Simulation summary

compound, case, theory, remark, result
gaseous SeH(NEtMe), name: (ethylmethylamido)hydridoselenium, PBE0-D3(BJ)//ωB97X-D3(BJ), not checked against measurements; the ion is at best metastable, IP_ad 7.44 eV
gaseous CpH, name: cyclopentadiene, r²SCAN-D4//ωB97X-D3(BJ), -, IP_ad 8.14 eV
gaseous SF4, name: sulfur tetrafluoride, B2GP-PLYP-D3(BJ)//ωB97X-D3(BJ), -, IP_ad 11.72 eV; adiabatic electron affinity 1.67 eV
gaseous SF2Cl, name: chlorodifluorosulfur, CCSD(T)//ωB97X-D3(BJ), -, IP_ad 8.05 eV; adiabatic electron affinity 3.53 eV
gaseous Ni(NH2)2, name: diamidonickel, PBE0-D3(BJ)//ωB97X-D3(BJ), not checked against measurements; a ground state's spin is unsure, IP_ad 8.20 eV
gaseous TiF2Cl, name: chlorodifluorotitanium, PBE0-D3(BJ)//ωB97X-D3(BJ), not checked against measurements, IP_ad 9.25 eV; vertical electron affinity (VEA) 1.03 eV
gaseous CuCp(SMe2), name: (cyclopentadienyl)(dimethyl sulfide)copper, B2GP-PLYP-D3(BJ)//ωB97X-D3(BJ), not checked against measurements, IP_ad 6.89 eV; adiabatic electron affinity for forming the anion as weakly bound fragments 0.12 eV
gaseous ZnMe(CH2tBu), name: methyl(neopentyl)zinc, ωB97M-V//ωB97X-D3(BJ), not checked against measurements, IP_ad 8.32 eV